First-principles data

Within MACE-MPA-0 (machine-learned potential), Fe2CoMn [P4/mmm] (+1.5% [001] uniaxial strain) is found to have an energy relative to the unstrained structure of 0.894 meV per atom and an applied uniaxial stress (σ > 0 for tension) of 1.598 GPa.
Within DFT-LDA, Ca3SiO [Imma] (-1% [100] uniaxial strain) is found to have an energy relative to the unstrained structure of 0.865 meV per atom and an applied uniaxial stress (σ > 0 for tension) of -1.425 GPa.
SnTiBa2O6 [P4/mmm] (+1.5% [001] uniaxial strain) was studied in rigid-ion Morse (force field), where its energy relative to the unstrained structure equals 1.626 meV per atom and its applied uniaxial stress (σ > 0 for tension) equals 2.539 GPa.
VNi7 [Fm-3m] (+3% biaxial strain in the (001) plane, other dimensions held) was studied in DFT-LDA (remark: doubtful), where its energy relative to the unstrained structure equals 29.50 meV per atom and its mean in-plane stress σ_∥ (positive = tensile) equals 14.22 GPa.